{"formula": "rhombohedral Cd7ZnSeTe7", "sg": "#160", "case": "neutral Cd monovacancy (site 3 of 7), 48-atom cell, μ_i = μ_i(pure element)", "xc": "r²SCAN+SOC", "remark": "doubtful: it includes the strain energy of another functional's geometry", "formation enthalpy [eV]": 2.57}
{"formula": "monoclinic Zn5SSe2Te2", "sg": "#8", "case": "neutral Te interstitial, 30-atom cell, μ_i = μ_i(pure element)", "xc": "DFT (r2SCAN)", "formation enthalpy [eV]": 2.75}
{"formula": "tetragonal Cr3B2", "sg": "#127", "case": "neutral antisite Cr on the B sublattice, 30-atom simulation cell, B-rich chemical potentials", "xc": "hybrid DFT (HSE06)", "remark": "doubtful: it includes the strain energy of another functional's geometry", "formation enthalpy [eV]": 4.56}
{"formula": "Y3RuAu2", "sg": "P4/mmm", "case": "neutral Au-on-Y antisite (8-fold site), 24-atom cell, from the pure elements", "xc": "PET-OMat-S (machine-learned potential)", "formation enthalpy [eV]": 1.07}
{"formula": "rhombohedral In8As7Sb", "sg": "#146", "case": "neutral In monovacancy (site 4 of 4), 32-atom cell, μ_i = μ_i(pure element)", "xc": "DFT (PBEsol)", "formation enthalpy [eV]": 1.66}
{"formula": "orthorhombic Pb4Se3Te", "sg": "#65", "case": "neutral Pb interstitial, 32-atom cell, μ_i = μ_i(pure element)", "xc": "hybrid DFT (HSE06)", "remark": "doubtful: it includes the strain energy of another functional's geometry", "formation enthalpy [eV]": 2.39}
{"formula": "Ga7As5Sb2", "sg": "P1", "case": "neutral As-on-Sb antisite (site 2 of 2), 28-atom cell, from the pure elements", "xc": "SevenNet-0 (machine-learned potential)", "formation enthalpy [eV]": -0.46}
{"formula": "rhombohedral NaSr3Be3B3O9F4", "sg": "#160", "case": "neutral F interstitial, 46-atom cell, μ_i = μ_i(pure element)", "xc": "SevenNet-l3i5 (machine-learned potential)", "formation enthalpy [eV]": -1.13}
{"formula": "tetragonal MgPt9Al2", "sg": "#123", "case": "neutral antisite Mg on the Pt sublattice (site 2 of 4), 48-atom cell, μ_i = μ_i(pure element)", "xc": "PET-OMat-S (machine-learned potential)", "formation enthalpy [eV]": -0.93}
{"formula": "InGa5Te3Se3", "case": "neutral Se-on-Te antisite (site 1 of 3) in a sheet, 36-atom cell, from the pure elements", "xc": "PBEsol+D3", "remark": "doubtful: it includes the strain energy of another functional's geometry", "formation enthalpy [eV]": -0.47}
{"formula": "tetragonal GaBAs2", "sg": "#122", "case": "neutral Ga interstitial, 64-atom cell, μ_i = μ_i(pure element)", "xc": "hybrid DFT (HSE06)", "remark": "doubtful: it includes the strain energy of another functional's geometry", "formation enthalpy [eV]": 5.29}
{"formula": "monoclinic CdZn3O4", "sg": "#4", "case": "neutral Cd monovacancy, 32-atom cell, μ_i = μ_i(pure element)", "xc": "DFT (r2SCAN)", "formation enthalpy [eV]": 4.79}
{"formula": "cubic V3Ru", "sg": "#225", "case": "neutral vanadium monovacancy (next to 8 V), 32-atom simulation cell, Ru-rich chemical potentials", "xc": "DFT (PBEsol)", "formation enthalpy [eV]": 2.18}
{"formula": "MnGaAl", "sg": "P42/mmc", "case": "neutral Mn-on-Al antisite, 24-atom cell, from the pure elements", "xc": "DFT (r2SCAN)", "formation enthalpy [eV]": 1.01}
{"formula": "Ni4Ag3In3", "sg": "P-3m1", "case": "neutral In-on-Ag antisite (11-fold site), 30-atom cell, from the pure elements", "xc": "DFT (LDA)", "remark": "doubtful: it includes the strain energy of another functional's geometry", "formation enthalpy [eV]": -0.81}
{"formula": "trigonal Fe2Co3Ge", "sg": "#164", "case": "neutral antisite Co on the Fe sublattice, 36-atom cell, μ_i = μ_i(pure element)", "xc": "DFT (PBEsol)", "remark": "doubtful", "formation enthalpy [eV]": 0.24}
{"formula": "tetragonal TiMo2Al2", "sg": "#127", "case": "neutral interstitial B, 30-atom cell, μ_i = μ_i(pure element)", "xc": "r²SCAN-L", "remark": "doubtful: it includes the strain energy of another functional's geometry", "formation enthalpy [eV]": 0.29}
{"formula": "monoclinic Hf2Sn2S7Se", "sg": "#6", "case": "neutral antisite Se on the Sn sublattice (next to 6 S), 24-atom cell, μ_i = μ_i(pure element)", "xc": "rVV10", "formation enthalpy [eV]": 1.84}
{"formula": "tetragonal Ba2YAg3Bi4", "sg": "#115", "case": "neutral antisite Bi on the Ag sublattice (4-fold site), 30-atom cell, μ_i = μ_i(pure element)", "xc": "TM", "remark": "doubtful: it includes the strain energy of another functional's geometry", "formation enthalpy [eV]": -0.43}
{"formula": "rhombohedral GeSi3C", "sg": "#166", "case": "neutral antisite C on the Ge sublattice, 40-atom cell, μ_i = μ_i(pure element)", "xc": "DFT (PBEsol)", "formation enthalpy [eV]": 3.95}
{"formula": "Hg4SeTe3", "sg": "Pmn21", "case": "neutral H interstitial, 32-atom cell, from the pure elements", "xc": "hybrid DFT (HSE06)", "remark": "doubtful: it includes the strain energy of another functional's geometry", "formation enthalpy [eV]": 1.38}
{"formula": "tetragonal BaRh2P2", "sg": "#139", "case": "neutral Ba monovacancy, 25-atom cell, μ_i = μ_i(pure element)", "xc": "SCAN", "remark": "doubtful: it includes the strain energy of another functional's geometry", "formation enthalpy [eV]": 2.41}
{"formula": "LiCrBr4", "case": "neutral Cr monovacancy in a sheet, 36-atom cell, μ_i = μ_i(pure element)", "xc": "MACE-MPA-0 (machine-learned potential)", "formation enthalpy [eV]": 4.18}
{"formula": "VTaC2", "sg": "P3", "case": "neutral C interstitial, 36-atom cell, from the pure elements", "xc": "DFT (r2SCAN)", "formation enthalpy [eV]": -0.27}
{"formula": "tetragonal TiNi5As", "sg": "#123", "case": "neutral antisite As on the Ni sublattice (10-fold site), 28-atom cell, μ_i = μ_i(pure element)", "xc": "hybrid DFT (HSE06)", "remark": "doubtful: it includes the strain energy of another functional's geometry", "formation enthalpy [eV]": 1.52}
{"formula": "tetragonal Mg14InBi", "sg": "#123", "case": "neutral antisite Bi on the Mg sublattice (site 3 of 5), 32-atom cell, μ_i = μ_i(pure element)", "xc": "AM05", "remark": "doubtful: it includes the strain energy of another functional's geometry", "formation enthalpy [eV]": 0.15}
{"formula": "Mg2CdO3", "sg": "Cc", "case": "neutral H interstitial, 36-atom cell, from the pure elements", "xc": "hybrid DFT (HSE06)", "remark": "doubtful: it includes the strain energy of another functional's geometry", "formation enthalpy [eV]": 1.23}
{"formula": "trigonal Bi4Sb2Se3Te6", "sg": "#156", "case": "neutral antisite Sb on the Bi sublattice (site 2 of 4), 45-atom cell, μ_i = μ_i(pure element)", "xc": "optPBE-vdW", "remark": "doubtful: it includes the strain energy of another functional's geometry", "formation enthalpy [eV]": 0.23}
{"formula": "tetragonal Ba2CaAu", "sg": "#123", "case": "neutral Au monovacancy, 32-atom cell, μ_i = μ_i(pure element)", "xc": "PET-OMAD-S (machine-learned potential)", "formation enthalpy [eV]": 1.31}
{"formula": "TiMo8", "sg": "I4/mmm", "case": "neutral H interstitial, 27-atom cell, Ti-rich", "xc": "DFT (r2SCAN)", "formation enthalpy [eV]": 0.02}
{"formula": "monoclinic In2Sn3S7", "sg": "#11", "case": "neutral S monovacancy (site 2 of 7), 48-atom cell, μ_i = μ_i(pure element)", "xc": "r²SCAN+SOC", "remark": "doubtful: it includes the strain energy of another functional's geometry", "formation enthalpy [eV]": 1.71}
{"formula": "triclinic Sn7Ge9", "sg": "#1", "case": "neutral Sn monovacancy (site 6 of 7), 32-atom simulation cell, Sn-rich chemical potentials", "xc": "optB86b-vdW", "remark": "doubtful: it includes the strain energy of another functional's geometry", "formation enthalpy [eV]": 0.93}